Task: estimate the HSE06 on r2SCAN geometries result for an O atom (bonded to 2 Ga and 1 Zn; 3.38 Å from the defect) at an O vacancy (charge 0; the missing O was bonded to 3 In; nearest metals In at 1.8 Å, In at 1.9 Å, In at 2.3 Å, Ga at 3.2 Å and Zn at 3.6 Å) in a-InGaZnO$_{4}$ (low density, 4.75 g/cc) (remark: such values missed their lab check; a learned potential made the glass).
Answer: quadrupole coupling C_Q of ¹⁷O 5.85 MHz